## RbSr3Br7 (C2/m)
r2SCAN+rVV10 results
mean electron mass: 0.37 m_e

## rhombohedral dicobalt trisulfate (Co2(SO4)3) (R-3c)
r2SCAN+U results
mean electron mass: 9.40 m_e